[r²SCAN+rVV10] Ti4NiAgAl6 intermetallic [Imm2], neutral silver on the titanium site (Ag_Ti) (next to 8 Al, 2 Ni and 2 Ti), 24-atom cell, chemical potentials of the pure elements (remark: doubtful: it includes the strain energy of another functional's geometry): formation enthalpy = 1.89 eV
[r²SCAN+SOC] BaHf4S8 (barium hafnium sulfide) [R-3m], neutral hafnium self-interstitial (Hf_i), 26-atom cell, chemical potentials of the pure elements (remark: doubtful: it includes the strain energy of another functional's geometry): formation enthalpy = 1.91 eV
[r²SCAN+D3(BJ)] Pd5Ag intermetallic [P4/mmm], neutral oxygen in an interstitial position (O_i), 54-atom cell, Pd-rich growth conditions (remark: doubtful: it includes the strain energy of another functional's geometry): formation enthalpy = 0.69 eV
[DFT-PBEsol] Y4SnC2Bi [P-6m2], neutral yttrium vacancy (V_Y) (site 1 of 2), 32-atom cell, chemical potentials of the pure elements (remark: doubtful): formation enthalpy = 4.78 eV
[r²SCAN+D3(BJ)] TaS2H [R3m], neutral H interstitial, 28-atom cell, from the pure elements: formation enthalpy = 2.05 eV
[WC] Hf3RhCoCuAl3 [P-6], neutral copper on the hafnium site (Cu_Hf), 27-atom cell, chemical potentials of the pure elements (remark: doubtful: it includes the strain energy of another functional's geometry): formation enthalpy = 2.17 eV
[DFT-r2SCAN] AuGa2Se4 (gold gallium selenide) [P-42m], neutral gallium vacancy (V_Ga), 28-atom cell, chemical potentials of the pure elements: formation enthalpy = 2.55 eV
[DFT-r2SCAN] AgBi2O3F [P21/m], neutral bismuth vacancy (V_Bi) (next to 5 O), 28-atom cell, chemical potentials of the pure elements: formation enthalpy = 6.13 eV
[DFT-PBEsol] SnGeSi4N8 [I-4], neutral Ge-on-Si antisite, 28-atom cell, from the pure elements: formation enthalpy = 2.46 eV
[DFT-r2SCAN] ordered Ta0.2Nb0.8C [R-3m], neutral carbon vacancy (V_C) (site 1 of 3), 40-atom cell, chemical potentials of the pure elements: formation enthalpy = 0.50 eV
[DFT (LDA)] Zr4P3S [R-3m], neutral phosphorus on the sulfur site (P_S), 32-atom cell, chemical potentials of the pure elements (remark: doubtful: it includes the strain energy of another functional's geometry): formation enthalpy = 0.67 eV
[DFT-PBEsol] Ba5Sb3 (barium antimonide) [P63/mcm], neutral antimony vacancy (V_Sb), 32-atom cell, Sb-rich growth conditions: formation enthalpy = 3.25 eV
[r²SCAN+SOC] α-tungsten diphosphide, neutral phosphorus on the tungsten site (P_W), 36-atom cell, P-rich growth conditions (remark: doubtful: it includes the strain energy of another functional's geometry): formation enthalpy = 2.19 eV
[N12] Sc2GeSe4 [R3m], neutral selenium vacancy (V_Se) (site 4 of 4), 28-atom cell, chemical potentials of the pure elements (remark: doubtful: it includes the strain energy of another functional's geometry): formation enthalpy = 3.38 eV
[DFT (LDA)] La2Cu2GeSn [P-6m2], neutral Sn-on-Ge antisite, 24-atom cell, from the pure elements (remark: doubtful: it includes the strain energy of another functional's geometry): formation enthalpy = -0.05 eV
[DFT (LDA)] MgCu2In intermetallic [P63/mmc], neutral magnesium on the copper site (Mg_Cu), 32-atom cell, chemical potentials of the pure elements (remark: doubtful: it includes the strain energy of another functional's geometry): formation enthalpy = 0.09 eV